Calculated properties

Q: What does r2SCAN give for Ag1 F6 Pd1 Rb2 (space group I4/mmm, No. 139) ([001] axis strained uniaxially by -3%)?
A: The density of states within about 0.2 eV of the Fermi level is 0.322 states/eV per atom, the energy relative to the unstrained cell is 2.176 meV/atom and the uniaxial stress, positive in tension is -1.655 GPa.

Q: What does PBE give for Ge1 Sc2 Si1 V2 (space group P4mm, No. 99) ([100] axis strained uniaxially by -1%)?
A: The density of states within about 0.2 eV of the Fermi level is 0.893 states/eV per atom, the spin polarisation near the Fermi level is 5.51 %, the largest spin moment on one atom is 0.171 μB, the energy relative to the unstrained cell is -0.035 meV/atom and the uniaxial stress, positive in tension is 0.224 GPa.

Q: What does vdW-DF-cx give for Pd2AuBi (space group Fm-3m)?
A: The density of states within about 0.2 eV of the Fermi level is 0.364 states/eV per atom and the mean Fermi velocity is 7.923 10⁵ m/s.

Q: What does LAK give for rock-salt GeC (space group Fm3̄m, No. 225) ((001) plane strained biaxially by +1.5%)?
A: The density of states within about 0.2 eV of the Fermi level is 0.392 states/eV per atom, the mean Fermi velocity is 6.842 10⁵ m/s, the energy relative to the unstrained cell is 3.591 meV/atom and the mean in-plane stress, positive in tension is 3.945 GPa.